Computed values

MnSbSe (P21/c) by HSE06 hybrid DFT → calculated band gap E_g 0.0 eV
BaYAuTe₂S (No. 63) by r2SCAN+rVV10 → calculated band gap E_g 0.9 eV
BaCuCmSe₃ (No. 63) by HSE06 hybrid DFT → calculated band gap E_g 1.8 eV
LiAg₂CuCl₆ (No. 1) by r2SCAN+U → calculated band gap E_g 0.2 eV
InAlSe₃ (No. 36) by HSE06 hybrid DFT → calculated band gap E_g 2.0 eV
CsTbCdTe₃ (No. 63) by HSE06 hybrid DFT (remark: 4f levels left out) → calculated band gap E_g 2.2 eV
Mg₆AuGa₂ (No. 71) by r2SCAN meta-GGA → calculated band gap E_g 0.0 eV
SrTi₂O₅ (No. 5) by GW (G0W0 from r2SCAN) → calculated band gap E_g 4.0 eV
KCdPS₄ (No. 11) by HSE06 hybrid DFT → calculated band gap E_g 3.1 eV
La6Al3Se14 (P3) by r2SCAN+rVV10 → calculated band gap E_g 0.0 eV
SrPb₂O₂Se (No. 11) by HSE06 hybrid DFT → calculated band gap E_g 2.6 eV
KAu(IO3)4 (P1) by r2SCAN meta-GGA → calculated band gap E_g 2.6 eV